CH2CHC* → CHCHC* + H* on Ru(10-11) / harmonic transition-state theory on r2SCAN+rVV10//rev-vdW-DF2 (remark: the same calculation in rev-vdW-DF2 missed its lab check on barriers) / log10(k_1/s⁻¹), forward step, T = 200 °C 10.6 / log10(k_1/s⁻¹), forward step, T = 300 °C 11.1 / log10(k_1/s⁻¹), forward step, T = 400 °C 11.4 / log10 of the reverse rate constant in s⁻¹ at 300 °C, per site at unit coverages 6.1
H abstraction from adsorbed SiHOC(CH3)(CHC(CH3)(O)), giving SiOC(CH3)(CHC(CH3)(O))* + H*, on Si-terminated CoSi2(111) / harmonic transition-state theory on r2SCAN+rVV10//rev-vdW-DF2 (remark: the same calculation in rev-vdW-DF2 missed its lab check on barriers) / log10(k_1/s⁻¹), forward step, T = 200 °C 2.0 / log10(k_1/s⁻¹), forward step, T = 300 °C 4.0 / log10(k_1/s⁻¹), forward step, T = 400 °C 5.5 / log10 of the reverse rate constant in s⁻¹ at 300 °C, per site at unit coverages 3.7
SiH2I(ads) → SiH2(ads) + I(ads) on Si-terminated C54-phase TiSi2(111) / harmonic transition-state theory on r2SCAN+rVV10//rev-vdW-DF2 (remark: the same calculation in rev-vdW-DF2 missed its lab check on barriers) / log10(k_1/s⁻¹), forward step, T = 200 °C 11.7 / log10(k_1/s⁻¹), forward step, T = 300 °C 11.8 / log10(k_1/s⁻¹), forward step, T = 400 °C 11.9 / log10 of the reverse rate constant in s⁻¹ at 300 °C, per site at unit coverages 9.5
CH3CNC* → CH2CNC* + H* on Rh(111) / harmonic transition-state theory on rev-vdW-DF2 (remark: this method missed its lab check on barriers) / log10(k_1/s⁻¹), forward step, T = 200 °C 7.1 / log10(k_1/s⁻¹), forward step, T = 300 °C 7.9 / log10(k_1/s⁻¹), forward step, T = 400 °C 8.5 / log10 of the reverse rate constant in s⁻¹ at 300 °C, per site at unit coverages 7.7
*Ru(C2H4)Cl3 → *RuCl3 + *C2H4 on the Al-terminated (100) facet of RuAl / harmonic transition-state theory on r2SCAN+rVV10//rev-vdW-DF2 (remark: the same calculation in rev-vdW-DF2 missed its lab check on barriers; the program warned about an electronic state) / log10(k_1/s⁻¹), forward step, T = 200 °C -3.0 / log10(k_1/s⁻¹), forward step, T = 300 °C 0.1 / log10(k_1/s⁻¹), forward step, T = 400 °C 2.2
CCHCHCHCC* → CCHCHCHC* + C* on Al/Sc-terminated Al3Sc(111) / harmonic transition-state theory on rev-vdW-DF2 (remark: this method missed its lab check on barriers) / log10(k_1/s⁻¹), forward step, T = 200 °C 6.0 / log10(k_1/s⁻¹), forward step, T = 300 °C 7.2 / log10(k_1/s⁻¹), forward step, T = 400 °C 8.0
reaction Mo(CH2CHCH2)Cp(CO)2* + O* → Mo(CH2CHCH)Cp(CO)2* + OH* on Mo(110) / harmonic transition-state theory on r2SCAN+rVV10//rev-vdW-DF2 (remark: the same calculation in rev-vdW-DF2 missed its lab check on barriers) / log10 of the forward rate constant in s⁻¹ at 200 °C, per site at unit coverages -5.6 / log10 of the forward rate constant in s⁻¹ at 300 °C, per site at unit coverages -2.3 / log10 of the forward rate constant in s⁻¹ at 400 °C, per site at unit coverages 0.0 / log10 of the reverse rate constant in s⁻¹ at 300 °C, per site at unit coverages -2.4
SiH2F2(ads) → SiHF2(ads) + H(ads) on Si-terminated Mo3Si(110) / harmonic transition-state theory on r2SCAN+rVV10//rev-vdW-DF2 (remark: the same calculation in rev-vdW-DF2 missed its lab check on barriers; no saddle was found on the path) / log10(k_1/s⁻¹), forward step, T = 200 °C 8.6 / log10(k_1/s⁻¹), forward step, T = 300 °C 9.5 / log10(k_1/s⁻¹), forward step, T = 400 °C 10.1 / log10 γ at 300 °C, γ = reaction probability per gas-surface collision 0.0
surface reaction CH3NH2_ads → CH3_ads + NH2_ads over W(110) / harmonic transition-state theory on optB88-vdW//rev-vdW-DF2 (remark: the same calculation in rev-vdW-DF2 missed its lab check on barriers; only an estimate, as no saddle converged) / log10(k_1/s⁻¹), forward step, T = 200 °C -0.2 / log10(k_1/s⁻¹), forward step, T = 300 °C 1.9 / log10(k_1/s⁻¹), forward step, T = 400 °C 3.4 / log10 of the reverse rate constant in s⁻¹ at 300 °C, per site at unit coverages -8.8 / log10 γ at 300 °C, γ = reaction probability per gas-surface collision -3.1
CH2OH(ads) → HCHO(ads) + H(ads) on Al-terminated Al3Ta(110) / harmonic transition-state theory on r2SCAN+rVV10//rev-vdW-DF2 (remark: the same calculation in rev-vdW-DF2 missed its lab check on barriers) / log10(k_1/s⁻¹), forward step, T = 200 °C 6.9 / log10(k_1/s⁻¹), forward step, T = 300 °C 7.9 / log10(k_1/s⁻¹), forward step, T = 400 °C 8.6
IrCl3* + Si(CH3)3* → IrCl2* + SiCl(CH3)3* on Ir(111) / harmonic transition-state theory on RPBE//rev-vdW-DF2 / log10 of the forward rate constant in s⁻¹ at 200 °C, per site at unit coverages -4.4 / log10 of the forward rate constant in s⁻¹ at 300 °C, per site at unit coverages -1.3 / log10 of the forward rate constant in s⁻¹ at 400 °C, per site at unit coverages 0.8
C2H4* dissociation to 2 CH2* on CsCl-type RuSi(110) with Ru/Si termination / harmonic transition-state theory on rev-vdW-DF2 (remark: this method missed its lab check on barriers) / log10(k_1/s⁻¹), forward step, T = 200 °C -7.9 / log10(k_1/s⁻¹), forward step, T = 300 °C -4.3 / log10(k_1/s⁻¹), forward step, T = 400 °C -1.7 / log10 of the reverse rate constant in s⁻¹ at 300 °C, per site at unit coverages 5.1 / log10 γ at 300 °C, γ = reaction probability per gas-surface collision -12.6
elementary step *SiCl3OCH(CH2N(CH3)2)(CH3) → *SiCl2OCH(CH2N(CH3)2)(CH3) + *Cl over NiSi2(111) (Si-terminated) / harmonic transition-state theory on RPBE//rev-vdW-DF2 (remark: the reactant is unbound in this method, so this means little) / log10(k_1/s⁻¹), forward step, T = 200 °C 0.2 / log10(k_1/s⁻¹), forward step, T = 300 °C 2.3 / log10(k_1/s⁻¹), forward step, T = 400 °C 3.8
dissociation of adsorbed CH3C into adsorbed CH2C and an adsorbed H atom on Ni-terminated δ-Ni2Si(100) (axes b < a < c) / harmonic transition-state theory on r2SCAN+rVV10//rev-vdW-DF2 (remark: the same calculation in rev-vdW-DF2 missed its lab check on barriers) / log10(k_1/s⁻¹), forward step, T = 200 °C 9.1 / log10(k_1/s⁻¹), forward step, T = 300 °C 9.8 / log10(k_1/s⁻¹), forward step, T = 400 °C 10.3 / log10 of the reverse rate constant in s⁻¹ at 300 °C, per site at unit coverages 9.4
the reaction CoCp2* → Co(Cp)* + (Cp)* on Co(0001) / harmonic transition-state theory on rev-vdW-DF2 (remark: this method missed its lab check on barriers; it probably has a faster way to split; the saddle is mainly another motion than the bond's breaking) / log10(k_1/s⁻¹), forward step, T = 200 °C 3.2 / log10(k_1/s⁻¹), forward step, T = 300 °C 4.7 / log10(k_1/s⁻¹), forward step, T = 400 °C 5.8 / log10 of the reverse rate constant in s⁻¹ at 300 °C, per site at unit coverages -9.5 / log10 γ at 300 °C, γ = reaction probability per gas-surface collision -1.2
the reaction C2H5* → CH3* + CH2* on Si-terminated tetragonal WSi2(112) / harmonic transition-state theory on r2SCAN+rVV10//rev-vdW-DF2 (remark: the same calculation in rev-vdW-DF2 missed its lab check on barriers) / log10(k_1/s⁻¹), forward step, T = 200 °C -13.9 / log10(k_1/s⁻¹), forward step, T = 300 °C -9.2 / log10(k_1/s⁻¹), forward step, T = 400 °C -5.9
Co(CH2CHCH2)(CO)* fragmentation step giving Co(CO)* + CH2CHCH2* on a CoSi(100) slab with an Co/Si mixed termination / harmonic transition-state theory on r2SCAN+rVV10//rev-vdW-DF2 (remark: the same calculation in rev-vdW-DF2 missed its lab check on barriers; the saddle has no imaginary mode on a rigid slab; the energy of spin polarization is rev-vdW-DF2's; may be too high, as its change with spin is borrowed; the slab's lower magnetic state isn't used) / log10(k_1/s⁻¹), forward step, T = 200 °C 0.6 / log10(k_1/s⁻¹), forward step, T = 300 °C 2.9 / log10(k_1/s⁻¹), forward step, T = 400 °C 4.5
surface reaction SiH4_ads + I_ads → SiH3_ads + HI_ads on Si-terminated TaSi2(10-12) / harmonic transition-state theory on r2SCAN+rVV10//rev-vdW-DF2 (remark: the same calculation in rev-vdW-DF2 missed its lab check on barriers; the surface itself rearranges; the barrier may be far too high, as the path may not begin at the reactant's lowest pose) / log10 of the forward rate constant in s⁻¹ at 200 °C, per site at unit coverages -3.8 / log10 of the forward rate constant in s⁻¹ at 300 °C, per site at unit coverages -0.7 / log10 of the forward rate constant in s⁻¹ at 400 °C, per site at unit coverages 1.6
reaction Al(iPr-amd)* → Al* + iPr-amd* on Cu(111), iPr-amd: N,N'-diisopropylacetamidinate / harmonic transition-state theory on RPBE//rev-vdW-DF2 / log10(k_1/s⁻¹), forward step, T = 200 °C -17.9 / log10(k_1/s⁻¹), forward step, T = 300 °C -12.8 / log10(k_1/s⁻¹), forward step, T = 400 °C -9.3 / log10 of the reverse rate constant in s⁻¹ at 300 °C, per site at unit coverages 10.2
splitting of surface-bound SiI3OC(CH3)(CHC(CH3)(O)) into acac* and SiI3* on the Ni/Si-terminated (111) facet of NiSi, acac: acetylacetonate / harmonic transition-state theory on rev-vdW-DF2 (remark: this method missed its lab check on barriers; a lower, chelated state may have been missed; only an estimate, as no saddle converged) / log10(k_1/s⁻¹), forward step, T = 200 °C 7.7 / log10(k_1/s⁻¹), forward step, T = 300 °C 8.6 / log10(k_1/s⁻¹), forward step, T = 400 °C 9.3
step AlCl* + H* ⟶ HCl* + Al* on the mixed Al/Ir-terminated IrAl(110) slab / harmonic transition-state theory on r2SCAN+rVV10//rev-vdW-DF2 (remark: the same calculation in rev-vdW-DF2 missed its lab check on barriers) / log10 of the forward rate constant in s⁻¹ at 200 °C, per site at unit coverages -15.8 / log10 of the forward rate constant in s⁻¹ at 300 °C, per site at unit coverages -10.8 / log10 of the forward rate constant in s⁻¹ at 400 °C, per site at unit coverages -7.3 / log10 of the reverse rate constant in s⁻¹ at 300 °C, per site at unit coverages 12.4
reaction MoH2(Cp)* → MoH(Cp)* + H* on Si-terminated hexagonal MoSi2(10-11) / harmonic transition-state theory on rev-vdW-DF2 (remark: this method missed its lab check on barriers) / log10(k_1/s⁻¹), forward step, T = 200 °C 10.9 / log10(k_1/s⁻¹), forward step, T = 300 °C 11.3 / log10(k_1/s⁻¹), forward step, T = 400 °C 11.6 / log10 of the reverse rate constant in s⁻¹ at 300 °C, per site at unit coverages 9.6
CHNH* → HCN* + H* on Si-terminated HfSi(210) (b < c < a) / harmonic transition-state theory on r2SCAN+rVV10//rev-vdW-DF2 (remark: the same calculation in rev-vdW-DF2 missed its lab check on barriers) / log10(k_1/s⁻¹), forward step, T = 200 °C 0.2 / log10(k_1/s⁻¹), forward step, T = 300 °C 2.6 / log10(k_1/s⁻¹), forward step, T = 400 °C 4.2 / log10 of the reverse rate constant in s⁻¹ at 300 °C, per site at unit coverages 2.8
the reaction Ta(NH)Cl* → TaNCl* + H* on N-terminated ε-TaN(10-11) / harmonic transition-state theory on RPBE//rev-vdW-DF2 / log10(k_1/s⁻¹), forward step, T = 200 °C 4.2 / log10(k_1/s⁻¹), forward step, T = 300 °C 5.7 / log10(k_1/s⁻¹), forward step, T = 400 °C 6.8 / log10 of the reverse rate constant in s⁻¹ at 300 °C, per site at unit coverages 0.5
the reaction Ti(C2H5)Cl3* + H* → TiCl3* + C2H6* on Al-terminated Al3Ti(110) / harmonic transition-state theory on r2SCAN+rVV10//rev-vdW-DF2 (remark: the same calculation in rev-vdW-DF2 missed its lab check on barriers) / log10 of the forward rate constant in s⁻¹ at 200 °C, per site at unit coverages 4.5 / log10 of the forward rate constant in s⁻¹ at 300 °C, per site at unit coverages 6.1 / log10 of the forward rate constant in s⁻¹ at 400 °C, per site at unit coverages 7.3